Computed values

Q: What does r2SCAN+D3(BJ)-ATM give for tetragonal Sc2Sr3O5S (space group P4/mmm)?
A: The calculated direct band gap is 4.094 eV.

Task: estimate the LC-ωPBE result for orthorhombic ordered In0.2Ga0.8As (space group Imm2).
Answer: calculated direct band gap 5.251 eV
In experiments on In0.2Ga0.8As (alloy, F-43m), the band gap is 1.13 eV (film, 300 K, direct, epitaxial single crystal on (100) GaAs, n = 1e17 to 1e18 cm-3, electroreflectance).

Task: estimate the hybrid DFT (HSE06) result for B3N2P (space group Imm2) (+2.4% biaxial strain in the (100) plane).
Answer: calculated direct band gap 1.248 eV

Q: What does B1WC give for rhombohedral cadmium hafnate (CdHfO3) (space group R-3)?
A: The calculated direct band gap is 4.543 eV.